Computed values

When orthorhombic Ca$_{4}$Ni$_{4}$Ge$_{3}$ (Cmcm, #63) (r²SCAN geometry, a < b < c setting) is calculated with LAK, the mean Fermi velocity is 5.20 ×10⁵ m/s.

When CaNi2Ge2 (I4/mmm) (r2SCAN structure) is calculated with LAK, the mean Fermi velocity is 5.68 ×10⁵ m/s.

When cubic ZrB$_{12}$ (Fm$\bar{3}$m, #225) (r2SCAN-relaxed structure) is calculated with LAK, the mean Fermi velocity is 11.9 ×10⁵ m/s.

We ran GGA-PBEsol on rhombohedral La$_{3}$Pt$_{2}$ (R$\bar{3}$, #148) (r2SCAN-relaxed structure) and found that its mean Fermi velocity is 2.28 ×10⁵ m/s.

We ran r²SCAN on monoclinic La$_{3}$Ge$_{3}$Cl$_{2}$ (C2/m, #12) (r2SCAN-relaxed structure, b < c < a) (remark: without dispersion, so weakly bound layers or chains may lie too far apart) and found that its mean Fermi velocity is 3.63 ×10⁵ m/s.

We ran r2SCAN + spin-orbit coupling on IrSn2 (Fm-3m) (r2SCAN structure) and found that its mean Fermi velocity is 7.88 ×10⁵ m/s.

We ran LAK on rhombohedral NaSn$_{2}$As$_{2}$ (R$\bar{3}$m, #166) (r2SCAN-relaxed structure) (remark: without dispersion, so weakly bound layers or chains may lie too far apart) and found that its mean Fermi velocity is 5.14 ×10⁵ m/s.

When AlB2-type ScB$_{2}$ (P6/mmm, #191) (r2SCAN-relaxed structure) is calculated with LAK, the mean Fermi velocity is 6.85 ×10⁵ m/s.